{"compound": "otherwise bare Si(001)-(2×1)", "system": "reaction SnH3* → SnH2* + H* (decomposition of an adsorbed fragment; the group's H moves to a surface Si atom that is three or more bonds from its site, and its Sn atom bonds to a surface Si atom that is two bonds from its site) at the two atoms of one dimer (Si-SnH3 and Si-H), 2.36 nm² surface cell", "method": "r²SCAN+rVV10", "remark": "a state with two lone dangling bonds may have a lower, spin-polarized form", "H-Si bond length of the newly formed bond in the product [Å]": 1.49, "Sn-Si bond length of the newly formed bond in the product [Å]": 2.65}
{"compound": "m-hafnia", "system": "niobium–hydrogen defect pair (Nb(Hf)–Hᵢ), charge state -1, C1 symmetry", "method": "HSE06 at r²SCAN's lattice", "H–Nb bond length at the defect [Å]": 1.764}
{"compound": "gas-phase oxidative addition Ru(Me-amd)2(CO) + N2H4 → Ru(Me-amd)2(NH2)2(CO)", "system": "Me-amd: N,N'-dimethylacetamidinate", "method": "PW6B95-D3(BJ)//ωB97X-D3(BJ)", "remark": "the same calculation in ωB97M-V missed its lab check on activation energies; spin-contaminated", "activation enthalpy ΔH‡ at 298 K for the singlet pathway from isolated reactants [kJ/mol]": 150.6}
{"compound": "amorphous In-Ga oxide (In:Ga = 3:1)", "system": "O atom (neighbours Ga at 1.97 Å (which has 6 O), In at 2.10 Å (5 O), In at 2.19 Å (6 O), In at 2.29 Å (6 O)), defect-free, quenched sample 7, 1 eV broadening, energy scale calibrated to ZnO's measured peak", "method": "r²SCAN with a full core hole", "remark": "such values missed their lab check; a learned potential made the glass", "onset energy of the oxygen K-edge NEXAFS spectrum at the 0.25 Mb level [eV]": 532.07, "normalized first moment of the O K-edge XAS spectrum over 528–548 eV [eV]": 538.55, "photon energy of the 1st of 2 absorption maxima at the oxygen K edge [eV]": 534.1, "E_peak (O K-edge XAS, 2nd of 2 peaks) [eV]": 539.0}
{"compound": "β-Si₃N₄(0001) with surface densities of 6.0 nm⁻² for NH₂ and 6.0 nm⁻² for NH", "system": "band of the bend of CH bonded to two C (mixed with the skeletal bend at C bonded to two C and Si; the 8th highest in wavenumber of 9 such; one mode per cell) at the reacting site after the step N-H* + SiPh(OMe)3 → N-SiPh(OMe)2* + MeOH, cell area 1.5 nm²", "method": "r²SCAN+rVV10", "remark": "the product may have lower forms", "portion of the band attributable to the stated motion [%]": 40}
{"compound": "OH-terminated α-Al₂O₃(0001) with 15.3 bridging OH nm⁻²", "system": "band of the bend of OH bonded to two Al (the higher in wavenumber of 2 such; 2 modes per cell) at the reacting site after the step O-H* + HfBr4 → O-HfBr3* + HBr, cell area 1.4 nm²", "method": "rev-vdW-DF2", "remark": "such values missed their lab check in r2SCAN+rVV10; the product may have lower forms", "intensity-weighted mean harmonic frequency [cm^-1]": 924}
{"compound": "amorphous InGaZnO_x (In/Ga/Zn molar ratio 5/1/3)", "system": "O atom (bonded to 2 In, 1 Ga and 1 Zn; 3.59 Å from the defect) at interstitial H (charge -1; as a hydroxyl; nearest metals Ga at 2.3 Å, Zn at 2.4 Å, In at 2.7 Å, Zn at 2.8 Å and In at 2.9 Å)", "method": "r2SCAN", "remark": "not checked against measurements; a learned potential made the glass; it may ionize in a larger cell; metals trap two of the electrons, and in HSE06 such forms are almost never as stable as charge +1; includes a lasting rearrangement of the glass; without the cell's charged background, about 0.2 eV higher per unit of positive charge; with the core hole its sign may differ", "initial-state chemical shift of the O 1s binding energy from its mean in the defect-free film [eV]": -0.03, "ΔEB(O 1s, initial state) with respect to the same site in the defect-free cell [eV]": -0.09}
{"compound": "amorphous ternary oxide containing indium and zinc in a mole ratio of 1 to 5", "system": "O atom (bonded to 4 Zn; 2.72 Å from the defect) at an O vacancy holding two H (charge 0; as two H on metals; the missing O was bonded to 4 Zn; nearest metals Zn at 1.7 Å, Zn at 2.0 Å, Zn at 2.1 Å, Zn at 2.6 Å and In at 3.1 Å)", "method": "r2SCAN", "remark": "such values missed their lab check; a learned potential made the glass", "NQCC C_Q for ¹⁷O [MHz]": -2.13, "asymmetry ηQ of the quadrupole coupling tensor": 0.70}